Computed values

InN (P6_3mc) (wurtzite structure, in tension along [0001], other stresses relaxed) was studied in DFT-r2SCAN, where its length of the most stretched In–N bond at 18.8% tensile strain equals 2.580 angstrom and its length of the most stretched In–N bond at 20% tensile strain equals 2.665 angstrom.